Simulation summary

PBE0-D3(BJ)/SMD//B3LYP-D4 with no outer waters and a literature proton hydration energy run on [Ag(C2H7NO)(H2O)]⁺(aq) = [Ag(C2H7NO)(OH)](aq) + H⁺(aq), ligand, in any protonation state: ethanolamine (remark: the same calculation in ωB97M-V/SMD missed its lab check; the method's mean absolute error on like measurements is 4.1 log units) finished: dissociation constant (pKa, 25 °C) = 11.8